First-principles data

Calculations on Nb3VBe4B4 in P-6m2 with r²SCAN yield a V/N of 10 A^3/atom.

Calculations on TaCoSi2 in Pnnm, no. 58 with r²SCAN yield a ρ of 9.56 g cm⁻³, a formation energy with respect to competing phases of 46 meV per atom, an atomisation energy per atom of 6.02 eV per atom and a density of states at the Fermi level of 0.45 per eV per atom.